{"formula": "tetragonal CdZn₃S₂Te₂", "sg": "P4̄m2", "case": "Cl(S), site fraction 1/8", "xc": "PET-OMAD-S (machine-learned potential)", "ΔE_sub [eV]": 0.38}
{"formula": "Cu3Au-type Pt₃In", "case": "Ir(Pt), site fraction 1/24", "xc": "PBEsol", "ΔE_sub [eV]": 0.88}